We ran r2SCAN on orthorhombic Cs2Te2S (#62) and found that its r2SCAN high-frequency relative permittivity is 5.49.
When tetragonal BaRhSiH (#129) (spin-orbit: if heavy) is calculated with r2SCAN, the phonon-limited resistivity along the most conductive direction at 300 K is 52.88 micro-ohm cm, the ratio of the largest to the smallest principal resistivity is 1.32, the ρph(77 K) from Ziman's formula (r2SCAN, with any SOC correction) is 7.89 micro-ohm cm, the relative increase in electron-phonon resistivity with temperature at 300 K in r²SCAN (spin-orbit correction included, if any) is 0.395 % per K, the Drude momentum relaxation time of electrons at 300 K in r2SCAN, with any spin-orbit coupling correction included is 22.4 fs and the plasma frequency (r2SCAN, with any SOC correction) is 1.95 eV.
When cubic Nb6NiSn (#200) is calculated with r2SCAN, the density ρ is 8.71 g/cm³, the E_hull (compound itself excluded from the hull) is 102 meV atom⁻¹, the E_coh is 5.89 eV atom⁻¹ and the electronic density of states at the Fermi level N(EF) is 1.25 per eV per atom.
When Sn2SiS4 (P21) is calculated with HSE06, on the structure from r2SCAN+rVV10, of the electrons alone, at long wavelengths, the HSE06 birefringence is 0.219 and the refractive index n (HSE06) is 2.683.
We ran r2SCAN+rVV10, from the Fermi surface on cubic IrSn2 (#225) and found that its average plasma frequency is 6.06 eV.
We ran a fit to the RPA's screening (on r2SCAN's bands) on tetragonal SrThAsP (#109) and found that its range-separation parameter is 1.24 Å⁻¹.
When LiInSi2N4 (I-4) is calculated with r2SCAN, the compression modulus is 175 GPa.
When the (010) surface of GaSiPN4 (Cc) is calculated with r2SCAN, the surface energy is 2.76 J/m².